Computed values

Q: What does r2SCAN+rVV10 give for TaNi$_2$TeSe$_2$ (P2$_1$/m)?
A: The 5p orbital population per Te atom (occupied states) is 4.3, the normalized first moment of the occupied Te 5p projected density of states about E$_F$ is -3.54 eV, the 4p orbital population per Se atom (occupied states) is 4.4 and the normalized first moment of the occupied Se 4p projected density of states about E$_F$ is -3.94 eV.

Task: estimate the r2SCAN+U result for Na$_3$WF$_8$ (C2/c).
Answer: 5d orbital population per W atom (occupied states) 2.9, mean energy of the filled tungsten 5d states measured from the valence band edge -5.31 eV, 2p orbital population per F atom (occupied states) 5.6 and mean energy of the filled fluorine 2p states measured from the valence band edge -4.27 eV

Q: What does r2SCAN+rVV10 give for NaCl·2H2O (P21/c)?
A: The 2p orbital population per O atom (occupied states) is 5.0, the mean energy of the filled oxygen 2p states measured from the valence band edge is -3.14 eV, the 1s orbital population per H atom (occupied states) is 0.4, the mean energy of the filled hydrogen 1s states measured from the valence band edge is -6.03 eV, the 3p orbital population per Cl atom (occupied states) is 5.7 and the mean energy of the filled chlorine 3p states measured from the valence band edge is -0.37 eV.

Q: What does DFT (r2SCAN) give for Mg$_2$Pt$_3$Al$_5$ (Cmc2$_1$)?
A: The 5d orbital population per Pt atom (occupied states) is 9.1, the normalized first moment of the occupied Pt 5d projected density of states about E$_F$ is -4.34 eV, the 3p orbital population per Al atom (occupied states) is 2.4 and the normalized first moment of the occupied Al 3p projected density of states about E$_F$ is -3.96 eV.

Q: What does r2SCAN+rVV10 give for Fr2InBr5 (I4mm)?
A: The 5s orbital population per In atom (occupied states) is 0.9, the mean energy of the filled indium 5s states measured from the valence band edge is -5.40 eV, the 5p orbital population per In atom (occupied states) is 1.5, the 4p orbital population per Br atom (occupied states) is 5.5 and the mean energy of the filled bromine 4p states measured from the valence band edge is -1.05 eV.

Q: What does DFT (r2SCAN) give for TiBe2 (Fd-3m)?
A: The 3d orbital population per Ti atom (occupied states) is 2.7 and the normalized first moment of the occupied Ti 3d projected density of states about E$_F$ is -1.32 eV.

Q: What does DFT (r2SCAN) give for Mg$_2$FePt$_9$ (P4/mmm)?
A: The 3d orbital population per Fe atom (occupied states) is 6.4, the normalized first moment of the occupied Fe 3d projected density of states about E$_F$ is -4.10 eV, the 5d orbital population per Pt atom (occupied states) is 9.0 and the normalized first moment of the occupied Pt 5d projected density of states about E$_F$ is -3.45 eV.

Q: What does r2SCAN+rVV10 give for KPb2AcCl8 (Pmmm)?
A: The 5f orbital population per Ac atom (occupied states) is 0.4, the mean energy of the filled actinium 5f states measured from the valence band edge is -1.52 eV, the 3p orbital population per Cl atom (occupied states) is 5.5 and the mean energy of the filled chlorine 3p states measured from the valence band edge is -1.47 eV.

Task: estimate the DFT (r2SCAN) result for Ba$_2$Ca (Pnma).
Answer: 5p orbital population per Ba atom (occupied states) 6.0 and normalized first moment of the occupied Ba 5p projected density of states about E$_F$ -14.61 eV

Task: estimate the DFT (r2SCAN) result for Ba$_2$Pd$_4$Al$_3$ (Cmce).
Answer: 5p orbital population per Ba atom (occupied states) 5.9, normalized first moment of the occupied Ba 5p projected density of states about E$_F$ -13.53 eV, 4d orbital population per Pd atom (occupied states) 9.4, normalized first moment of the occupied Pd 4d projected density of states about E$_F$ -3.33 eV, 3p orbital population per Al atom (occupied states) 2.3 and normalized first moment of the occupied Al 3p projected density of states about E$_F$ -2.76 eV

Task: estimate the DFT (r2SCAN) result for La$_4$IrAg$_2$ (C2/m).
Answer: 5d orbital population per La atom (occupied states) 2.1, normalized first moment of the occupied La 5d projected density of states about E$_F$ -1.79 eV, 4f orbital population per La atom (occupied states) 0.2, normalized first moment of the occupied La 4f projected density of states about E$_F$ -1.98 eV, 5d orbital population per Ir atom (occupied states) 7.9 and normalized first moment of the occupied Ir 5d projected density of states about E$_F$ -2.98 eV

Task: estimate the r2SCAN+U result for Rb$_3$TlPu$_2$O$_9$ (P$\bar{3}$m1).
Answer: 4p orbital population per Rb atom (occupied states) 5.9, mean energy of the filled rubidium 4p states measured from the valence band edge -9.71 eV, 6s orbital population per Tl atom (occupied states) 1.6, mean energy of the filled thallium 6s states measured from the valence band edge -3.39 eV, 6p orbital population per Tl atom (occupied states) 0.6 and mean energy of the filled thallium 6p states measured from the valence band edge -3.53 eV

Q: What does r2SCAN+rVV10 give for Cu$_6$NbVTe$_8$ (P$\bar{4}$2m)?
A: The 5s orbital population per Te atom (occupied states) is 1.8, the mean energy of the filled tellurium 5s states measured from the valence band edge is -11.46 eV, the 5p orbital population per Te atom (occupied states) is 4.5 and the mean energy of the filled tellurium 5p states measured from the valence band edge is -3.04 eV.

Q: What does DFT (r2SCAN) give for La2Ir4GaSb3 (P-4m2)?
A: The 5d orbital population per La atom (occupied states) is 2.2, the normalized first moment of the occupied La 5d projected density of states about E$_F$ is -2.75 eV, the 4f orbital population per La atom (occupied states) is 0.2, the normalized first moment of the occupied La 4f projected density of states about E$_F$ is -1.97 eV, the 5d orbital population per Ir atom (occupied states) is 8.2 and the normalized first moment of the occupied Ir 5d projected density of states about E$_F$ is -2.98 eV.

Task: estimate the DFT (r2SCAN) result for ScZrFeRu (F-43m).
Answer: 4d orbital population per Ru atom (occupied states) 7.5 and normalized first moment of the occupied Ru 4d projected density of states about E$_F$ -2.14 eV

Task: estimate the r2SCAN+U result for kagome-staircase Mn$_3$V$_2$O$_8$.
Answer: 3d orbital population per Mn atom (occupied states) 5.1, mean energy of the filled manganese 3d states measured from the valence band edge -2.74 eV, 3d orbital population per V atom (occupied states) 2.9, mean energy of the filled vanadium 3d states measured from the valence band edge -4.59 eV, 2p orbital population per O atom (occupied states) 5.0 and mean energy of the filled oxygen 2p states measured from the valence band edge -3.95 eV